Computed values

1. monoclinic hafnia [P21/c], iron in an interstitial position (Fe_i), charge +1, spin 3/2, about Ci symmetry, nucleus: Fe with 4 O at 2.01 to 2.04 Å and 2 Hf at 2.48 Å, part of the defect and with the most spin: r²SCAN on HSE06 geometries (remark: transition-metal guests' couplings missed their lab check; the orbital term is left out, and may be large) isotropic ⁵⁷Fe hyperfine coupling a -15.6 MHz, axial ⁵⁷Fe hyperfine coupling b (A∥ = a + 2b) -7.89 MHz
2. dissociative ionization of gas-phase FeBr(CO)4 by electron impact to give Fe(CO)4⁺ + Br + 2e⁻: B2GP-PLYP-D3(BJ)//ωB97X-D3(BJ) (remark: not checked against measurements; a ground state's spin is unsure) thermochemical threshold energy at 0 K 10.30 eV
3. Si(100)-(2×1):H,NH2 with one of each on every dimer and all NH2 along the same edge of the row, Hf atom (bonded to 4 Cl, and to 2 N of the surface) of intact adsorbed HfCl4, surface coverage 0.85 nm⁻²: r²SCAN ΔSCF on r²SCAN+rVV10 geometries (remark: not checked against measurements; less sure for a transition metal in a compound) initial-state part of the Hf 4f7/2 shift (relative to Hf bonded to 4 Cl in gaseous HfCl4) -1.57 eV
4. amorphous In-Ga oxide (In:Ga = 1:1), Ga atom (bonded to 4 O; 2.31 Å from the defect) at interstitial H (charge -1; as a hydroxyl; nearest metals Ga at 2.3 Å, In at 2.5 Å, In at 2.8 Å, In at 3.1 Å and In at 3.4 Å): r2SCAN (remark: not checked against measurements; a learned potential made the glass; metals trap two of the electrons, and in HSE06 such forms are almost never as stable as charge +1; includes a lasting rearrangement of the glass; without the cell's charged background, about 0.2 eV higher per unit of positive charge; with the core hole its sign may differ) initial-state Ga 1s binding-energy shift (relative to its element's mean in the defect-free film) 0.16 eV, initial-state Ga 1s binding-energy shift (relative to the same atom without the defect) 0.32 eV
5. wurtzite aluminum nitride [P63mc], nitrogen–aluminum divacancy (VN–VAl), charge +3, spin 3/2, about Cs symmetry, nucleus: Al with 4 N at 1.89 to 1.90 Å, 2.84 Å from the atom with the most spin: DD-PBE0 on HSE06 geometries (remark: a state with opposed spins is lower; the ground state is unsure; the isotropic part lacks core polarization) isotropic ²⁷Al hyperfine coupling a 2.51 MHz, axial ²⁷Al hyperfine coupling b (A∥ = a + 2b) 0.19 MHz
6. zinc-blende indium(III) phosphide, substitutional tin on the indium site (SnIn), charge +1, atom: In with 4 P at 2.55 to 2.60 Å, 4.2 Å from the defect: r²SCAN ΔSCF (remark: such values missed their lab check, which had only other elements; one k-point can split like atoms by about 0.3 eV) core-level In 3d binding-energy shift (relative to the perfect crystal) 0.28 eV, initial-state part of the In 3d shift (relative to the perfect crystal) 0.29 eV, final-state (screening) part of the In 3d shift (relative to the perfect crystal) -0.01 eV
7. short-circuited RuO2(100)/Hf0.5Zr0.5O2(001)/RuO2(100) capacitor with a polar Pca2_1 film and O-terminated electrodes, 4 cation planes thick, ordered alloy, rutile RuO2 strained to fit the film, abrupt single-domain model, polarization counted from cubic fluorite, polarity named as it started, at the interface that the polarization points toward: r²SCAN+rVV10 (remark: not checked against measurements; the film distorted out of its phase; the film reconstructed here) distance from the film's outermost cations to the electrode's first plane 1.60 Å, buckling of the electrode's first plane 0.51 Å, Bader charge of the nearer half of the electrode -1.63 e/nm², mean Bader charge of the film's outermost O -1.12 e, greatest height of the film's O beyond its outermost cations 1.33 Å
8. W cluster of 3 atoms on the hydroxylated α-Al2O3(0001) surface, with 15.3 bridging OH per nm², most favorable adsorption geometry found, cluster unreacted with the surface: rev-vdW-DF2 (remark: the same calculation in r2SCAN+rVV10 missed its lab check; may include a change of the surface itself; rests on an intact structure that is metastable against reacting with the surface) energy to detach one atom as an isolated adatom 4.93 eV
9. TiSi [Pnma], free-standing 0.54 nm thick (010) film, 3 atomic layers: PBEsol on rescaled r²SCAN geometries (remark: this method missed its lab check on elements' work functions) work function 4.14 eV
10. nucleophilic cleavage of the Si–O bond in Si(OH)F2-OH by aqueous F⁻, 3 extra explicit H2O, [etchant] = 1 M, associative pathway: r²SCAN-D4/SMD//B3LYP-D4 (remark: this method missed its lab check) Gibbs energy of the reactant complex relative to the separated reactants (25 °C) -5.2 kJ/mol, Gibbs energy of the first transition state relative to the separated reactants (Si-F forms, 25 °C) 10.7 kJ/mol, Gibbs energy of the first intermediate relative to the separated reactants (adduct, 25 °C) -15.3 kJ/mol, Gibbs energy of the second transition state relative to the separated reactants (Si-O forms, 25 °C) 22.6 kJ/mol, Gibbs energy of the second intermediate relative to the separated reactants (adduct, 25 °C) 19.7 kJ/mol, Gibbs energy of the third transition state relative to the separated reactants (2 H transfers, 25 °C) 37.1 kJ/mol
11. MeSH adsorbed on amorphous SiO2 with 2.1 OSiMe3 and 2.1 OH per nm², molecular adsorption, coverage 0.69 nm⁻²: HSE06-D3//r²SCAN+rVV10 (remark: not checked against measurements; distant slab atoms move, so it may depend on the cell's size; one small patch, and a learned potential made the glass; the surface is metastable, as it has a lower form) adsorption energy (negative if bound) -0.54 eV
12. CH2CH adsorbed on Ir(111): RPBE//rev-vdW-DF2 (remark: the same calculation in rev-vdW-DF2 missed its lab check; some starts fell apart, so it may be short-lived) formation energy (against CH4(g) and H2(g)) 2.14 eV
13. CuInP2S6-type monolayer of CuInP2Se6, in a form with no polar shift, on its own relaxed lattice: r2SCAN (remark: not checked against measurements) energy relative to the polar form 155.63 meV per 10-atom cell
14. F⁻ attack on a Hf(OH)3-OHf(OH)3 cluster representing HfO2 with Hf–O bond rupture in aqueous medium, no further explicit waters, etchant at 1 mol/L, a path on which the metal first binds the new group: ωB97M-V/SMD//B3LYP-D4 (remark: this method missed its lab check; includes the metal's uptake of water; the metal may hold too few waters; with so few waters the separated reactants lie too high, so the etchant seems too reactive; forms with a further bridge, which can be much lower, were left out) Gibbs energy of the product complex relative to the separated reactants (25 °C) -1.0 kJ/mol
15. amorphous Si3N4 surface with 4.3 NH2 nm⁻² and 4.3 NH nm⁻², reaction [C6H5S]* + Ru(tmm)(CO)3 → [C6H5S]Ru(tmm)(CO)2* + CO (Ru(tmm)(CO)3 = tricarbonyl(trimethylenemethane)ruthenium) at a full inhibitor layer of benzenethiol (bound by PhSH + NH2* → C6H5S* + NH3; 3.4 per nm²), lateral cell area 1.16 nm², under 10 Pa of gas: transition-state theory on optB88-vdW//r²SCAN+rVV10 (remark: not checked against measurements; a higher saddle may lie on the way; an unconfirmed saddle; its edge-sharing tetrahedra may be unusually reactive; one patch of a glass that a learned potential made; the slab has a lower form; with estimated vibrations) log10 of the net rate per site in s⁻¹, ignoring competing reactions (150 °C) -29.2, log10 of the net rate per site in s⁻¹, ignoring competing reactions (250 °C) -23.7, log10 of the net rate per site in s⁻¹, ignoring competing reactions (350 °C) -19.9
16. gaseous TaOCl3, name: trichlorooxotantalum: r²SCAN-D4//ωB97X-D3(BJ) (remark: not checked against measurements) vertical ionization energy 11.33 eV, adiabatic ionization energy 11.12 eV, vertical electron affinity 1.10 eV, adiabatic electron affinity 1.45 eV, anion vertical detachment energy 2.05 eV
17. amorphous In-Ga-Zn oxide (In:Ga:Zn = 1:1:2), O atom (of a hydroxyl; neighbours Ga at 1.88 Å (which has 4 O), Zn at 1.99 Å (3 O); H at 0.983 Å; 0.98 Å from the defect) at an O vacancy holding two H (charge +2; as one H on metal and a hydroxyl; the missing O was bonded to 2 In and 2 Zn; nearest metals Zn at 1.8 Å, In at 2.1 Å, In at 2.4 Å, Zn at 3.0 Å and Ga at 3.4 Å): r2SCAN (remark: such values missed their lab check; a learned potential made the glass; the sign means little, as η is near 1) quadrupole coupling C_Q of ¹⁷O 5.47 MHz, field-gradient asymmetry η 0.89
18. m-Hf0.5Zr0.5O2 (100) slab in vacuum (P21/c, 2 cation layers), layered order with Hf and Zr each on every other plane, no surface passivation: r²SCAN+rVV10 (remark: not checked against measurements) mean bond length of O bound to 2 cations (at the surface) 1.96 Å, mean Bader charge of O bound to 2 cations (at the surface) -1.20 e, mean bond length of O bound to 4 cations (at the surface) 2.21 Å, mean Bader charge of O bound to 4 cations (at the surface) -1.36 e
19. parallel bilayer of boron phosphide on MoS2 in AbA Bc stacking, site order bottom to top, uppercase = anion, coherently strained layers: rev-vdW-DF2 (remark: not checked against measurements; sensitive to the choice of valence shells) interlayer spacing between the facing atomic planes 3.267 Å
20. amorphous In-Zn oxide (In:Zn = 1:1), O atom (bonded to 3 In and 1 Zn; 3.65 Å from the defect) at an O vacancy holding one H (charge -1; as H on metal; the missing O was bonded to 4 In; nearest metals In at 1.9 Å, In at 2.1 Å, In at 2.3 Å, In at 2.6 Å and Zn at 3.1 Å): HSE06 on r²SCAN geometries (remark: such values missed their lab check; a learned potential made the glass; it may ionize in a larger cell; metals trap two of the electrons, and in HSE06 such forms are almost never as stable as charge +1) quadrupole coupling C_Q of ¹⁷O 3.66 MHz
21. gas-phase reaction Ru(tmm)(CO)2 + C6H5OH → RuH(OC6H5)(tmm)(CO)2, second reactant: a molecular model of a phenolic hydroxyl; surface modeled: an oxidised carbon mask, or a resist; tmm: trimethylenemethane: transition-state theory with Eckart tunneling on PW6B95-D3(BJ)//ωB97X-D3(BJ) (ωB97X-V for some structures) (remark: not checked against measurements; in ωB97M-V at 300 °C it's limited by the product's own Gibbs energy, so only an upper bound; a species has a lower, rearranged form; a lower saddle may exist; needs a change of spin, so may be far slower; a species is a high-lying triplet, not what would really form) log10 of the rate constant in cm³ molecule⁻¹ s⁻¹ (100 °C, singlet path, high-pressure limit) -36.2, log10 of the rate constant in cm³ molecule⁻¹ s⁻¹ (200 °C, singlet path, high-pressure limit) -31.4, log10 of the rate constant in cm³ molecule⁻¹ s⁻¹ (300 °C, singlet path, high-pressure limit) -28.2, log10 of the rate constant in cm³ molecule⁻¹ s⁻¹ (400 °C, singlet path, high-pressure limit) -26.0
22. the reaction CO* → C* + O* on Al/Rh-terminated RhAl(110): harmonic transition-state theory on optB88-vdW//rev-vdW-DF2 (remark: the same calculation in rev-vdW-DF2 missed its lab check on barriers) log10 of the forward rate constant in s⁻¹ (200 °C) -15.8, log10 of the forward rate constant in s⁻¹ (300 °C) -10.9, log10 of the forward rate constant in s⁻¹ (400 °C) -7.5, log10 of the backward rate constant in s⁻¹ (300 °C, per site at unit coverages) 0.9, log10 of the reaction probability per collision from the gas (300 °C) -11.2
23. splitting of chemisorbed AlH3 into adsorbed AlH2 and a hydrogen adatom on Al-terminated θ-CuAl2(001): r²SCAN+rVV10//rev-vdW-DF2 (remark: the same calculation in rev-vdW-DF2 missed its lab check; the saddle is mainly another motion than the bond's breaking) activation barrier from the adsorbed reactant 0.46 eV, energy of the transition state relative to the gas-phase reactant -1.77 eV
24. gas-phase reaction GeH3I → GeH3 + I: a collision-limit estimate on ωB97M-V//PBE0-D3(BJ) (remark: not checked against measurements) log10 of an upper bound on the high-pressure rate constant in s⁻¹ (200 °C) -12.7, log10 of an upper bound on the high-pressure rate constant in s⁻¹ (300 °C) -7.7, log10 of an upper bound on the high-pressure rate constant in s⁻¹ (400 °C) -4.1
25. electron-induced loss of a singly charged oxygen cation from gas-phase ZrO2 leaving neutral ZrO and 2 free electrons: ωB97M-V//ωB97X-D3(BJ) (remark: not checked against measurements; a ground state's spin is unsure; spin-contaminated) thermochemical threshold energy at 0 K 20.18 eV
26. gaseous SbMe2(NHMe), name: dimethyl(methylamido)antimony: r²SCAN-D4//ωB97X-D3(BJ) (remark: not checked against measurements) vertical ionization energy 8.02 eV, adiabatic ionization energy 7.30 eV
27. wurtzite GaN [P63mc], Bi on Ga's site: DD-RSH-CAM (remark: a further charge may be stable) highest stable charge 2 e, lowest stable charge 0.00 e
28. Si2H6 adsorbed on Mo(110) precovered with 8.0 O per nm², 1.12 nm² cell: rev-vdW-DF2 (remark: the layer rearranges into a higher form than its reference, and a lower one may exist; an adsorbate has partly split; an adsorbed state may be short-lived; it may split as it lands) shortest bond from adsorbate Si to surface Mo 2.49 Å, shortest bond from adsorbate H to surface Mo 1.85 Å, longest Si-H bond length within the adsorbate 1.73 Å, Si-Si bond length within the adsorbate 2.86 Å
29. isolated neutral B–Os atom pair, lowest state found, E(AB) − E(A) − E(B): scalar-relativistic CCSD(T) (remark: not checked against measurements) interaction energy (0.5 Å apart) 589.3 eV, interaction energy (0.6 Å apart) 329.0 eV
30. gas-phase ion-pair formation e⁻ + SbMe2 → SbMe⁺ + CH3⁻ + e⁻: r²SCAN-D4//ωB97X-D3(BJ) (remark: not checked against measurements) thermochemical threshold energy at 0 K 10.31 eV
31. the aqueous cleavage of the Si-Si bond of Si(GeH3)2(OH)-SiH3 (a cluster model of SiGe) by F⁻, 3 further explicit waters, etchant at 1 mol/L, associative path: ωB97M-V/C-PCM//B3LYP-D4 (remark: this method missed its lab check) Gibbs energy barrier at 25 °C (largest rise from the reactants or any minimum reached first) 61.3 kJ/mol, log10 of the Eyring rate per bond in s⁻¹ (25 °C, 1 mol/L of etchant) 2.1
32. CH3NH(ads) → CH3(ads) + NH(ads) on NiSi(010) (Ni–Si termination, axis order b < a < c): r²SCAN+rVV10//rev-vdW-DF2 (remark: the same calculation in rev-vdW-DF2 missed its lab check) activation barrier from the adsorbed reactant 1.91 eV